First-principles data

an O vacancy with 2 Al in place of 2 Hf beside it near the interface of monoclinic HfO2(001) on amorphous SiO2, 0.2 Å into the monoclinic HfO2 from interface 1; HSE (remark: one site in one model; this method missed its lab check); isotropic hyperfine coupling constant A_iso of the 17O nucleus with the most spin density, charge state +1: -42.7 MHz